Calculated properties

Crystal, System, Theory, Remark, Result
amorphous In-Ga-Zn oxide (In:Ga:Zn = 3:2:1), "O atom (bonded to 1 Ga and 3 Zn at 1.88 to 2.05 Å), defect-free, quenched sample 8", r²SCAN with semicore states, such values missed their lab check; a learned potential made the glass, ¹⁷O NMR quadrupolar coupling parameter C_Q -2.16 MHz
argutite (germanium oxide), "Rh-on-Ge substitution (RhGe), charge 0, spin 1/2, about D2h symmetry, nucleus: O with 2 Ge at 1.88 Å and 1 Rh at 1.93 Å, 1.93 Å from the atom with the most spin, mean of 2 alike", DFT-HSE06, -, isotropic hyperfine parameter a for ¹⁷O -7.31 MHz; anisotropic ¹⁷O hyperfine coupling constant b (A∥ = a + 2b) -15.5 MHz; CQ(¹⁷O) 6.81 MHz; asymmetry parameter η 0.31; site spin magnetisation (Voronoi-cell integration) 0.087 electrons; local s-channel spin population (PAW-sphere projection) 0.001 electrons
pristine Mo(110), "C atom (in C3H11AlN; bonded to 3 H and N; one of 3 alike) of reacted AlH3(NMe3) (split into C3H11AlN (on Mo) and H (on Mo)), adsorbed at a surface density of 0.89 × 10¹⁴ per cm²", r²SCAN on r²SCAN+rVV10 geometries, "other products may be lower; the hole is probably overscreened in this small cell; a charge-transfer final state, so the main line may lie higher", "QTAIM charge of C in the presence of the core hole, including the hole's charge -0.83 e; core-hole-induced increase in the adsorbate's Bader electron count (overestimates CT) 0.74"
"aqueous [Cu(C6H5O)(H2O)5]⁺/[Cu(C6H5O)(H2O)] couple (one e⁻ consumed, 4 H2O released)", "ligand, in any protonation state: phenolate", PBE0-D3(BJ)/SMD//B3LYP-D4 with no outer waters and a literature proton hydration energy, the same calculation in ωB97M-V/SMD missed its lab check; the method's mean absolute error on like measurements is 0.38 V, E⁰ vs. standard hydrogen electrode 0.48 V